First-principles data

Mg2Zn2S3Se [P3m1] was studied in DFT (LDA), where its effective mass of electrons equals 0.18 m0.
Within DFT (PBE), Al4 Ga1 N6 Y1 [Cm] (+3% equibiaxial strain in (100)) is found to have an effective mass of electrons of 0.26 m0.
O2 Pt1 Zn1 [P4/nmm] (-0.75% equibiaxial strain in (001)) was studied in rev-vdW-DF2 (remark: doubtful), where its effective mass of electrons equals 0.21 m0.
Within LAK, Al3 B4 N7 [Cm] (pressure: 2 GPa) is found to have an effective mass of electrons of 0.58 m0.
Within DFT (PBEsol), O9 Sn1 Sr3 Ti2 [P4/mmm] (+2.4% axial strain along [100] at fixed cross-section) is found to have an effective mass of electrons of 0.63 m0.
Within PBE+D3(BJ), In2 S1 Se1 [P6̄m2] is found to have an effective mass of electrons of 0.10 m0.
silver chromium disulfide [R3̄m] was studied in DFT (PBE), where its effective mass of electrons equals 0.54 m0.
Ca4 Se1 Te3 [P4̄m2] was studied in PBE+D3, where its effective mass of electrons equals 0.28 m0.
S4 Se4 Sn3 Ti1 [P3m1] ((0001) plane strained biaxially by +1.5%, remaining dimensions unchanged) was studied in PBE+D3(BJ) (remark: doubtful: the gap is so narrow that the bands may be inverted), where its effective mass of electrons equals 0.58 m0.
Na2HgI4 [I-4] (+2% biaxial strain in the (001) plane, other dimensions held) was studied in DFT (PBEsol), where its effective mass of electrons equals 0.43 m0.
O10 Ta3 V1 [Pm] was studied in LAK (remark: doubtful), where its effective mass of electrons equals 1.73 m0.
BST 50/50 [Fm3̄m] was studied in WC, where its effective mass of electrons equals 0.60 m0.
Within DFT (PBE), Cd1 Mg1 O6 Ti2 [R3] is found to have an effective mass of electrons of 2.75 m0.
NiPtF6 [R-3] (-1.5% biaxial strain in the (0001) plane) was studied in DFT (LDA) (remark: doubtful), where its effective mass of electrons equals 5.88 m0.
antimony(III) iodide [P6₃] was studied in GLLB-SC, where its effective mass of electrons equals 0.50 m0.
Within DFT (r2SCAN), Ba2 O9 Sr1 Zr3 [Amm2] is found to have an effective mass of electrons of 0.54 m0.
Al1 O6 Sc3 [R3] was studied in RPBE, where its effective mass of electrons equals 2.65 m0.
Within DFT (PBE), ScGa2AlN4 [Pm] is found to have an effective mass of electrons of 0.27 m0.
Within DFT (PBE), GaAlN2 [P3m1] (-2.4% biaxial strain in the (0001) plane) is found to have an effective mass of electrons of 0.25 m0.
Within DFT (r2SCAN), ScGaN2 [R-3m] is found to have an effective mass of electrons of 0.53 m0.
Within DFT (LDA), zirconium orthogermanate [R3̄m] ([11̄00]–[0001] shear strain: +3.6%) is found to have an effective mass of electrons of 0.85 m0.
Al2 Ga1 In1 N4 [P3m1] ([11̄00] axis strained uniaxially by +1%) was studied in PBEsol+D3, where its effective mass of electrons equals 0.20 m0.
Within DFT (PBEsol), BSb [F-43m] is found to have an effective mass of electrons of 0.31 m0.
In2GaAlS6 [R3] was studied in DFT (r2SCAN), where its effective mass of electrons equals 0.12 m0.